DFT results

According to DD-RSH-CAM, trigonal TlNiInF$_{6}$ in P312, No. 149 (on the lattice of TlNiGaF6) has a largest spin moment on one atom of 1.854 μB. At the OFR2 level, Pd2CrTe4 in C2/m (spins up-up-down-down) shows a largest spin moment on one atom of 2.890 μB and an energy relative to the parallel start of 13.47 meV per Cr atom. According to PBEsol, orthorhombic MnPdP in Pmmn, No. 59 (spins parallel) has a largest spin moment on one atom of 1.806 μB, a density of states within about 0.4 eV of the Fermi level of 0.520 states/eV per atom and a spin polarisation near the Fermi level of -37.94 %. According to v2-sregTM, orthorhombic Nb$_{2}$WCo$_{5}$Ni$_{4}$ in Pmm2, No. 25 (remark: doubtful) has a largest spin moment on one atom of 0.533 μB.